{"compound": "gaseous MnCp(CO)2(OH2)⁻", "system": "doublet, in loosely held pieces, anion of: aquadicarbonyl(cyclopentadienyl)manganese", "method": "ωB97X-D3(BJ)", "shortest Mn–C distance [Å]": 1.755}
{"compound": "gaseous MnCp(CO)(N2)⁻", "system": "doublet, anion of: carbonyl(cyclopentadienyl)(dinitrogen)manganese", "method": "ωB97X-D3(BJ)", "shortest Mn–C bond length (central atom to ligand) [Å]": 1.766, "longest Mn–C distance from the central atom to a ligand [Å]": 2.238, "centre-to-ligand Mn–N distance [Å]": 1.815, "angle subtended at Mn by C and the cyclopentadienyl ring centre [deg]": 135, "∠C–Mn–N [deg]": 93, "θ(Cp-Mn-N) [deg]": 132}